Slack's formula on r2SCAN's elastic constants predicts that WAl2O6 (#162) has a lattice thermal conductivity at 300 K by Slack's formula of 59.6 W/(m K).

Slack's formula on r2SCAN's elastic constants predicts that PaCsSe3 (#221) has a lattice thermal conductivity at 300 K by Slack's formula of 5.7 W/(m K).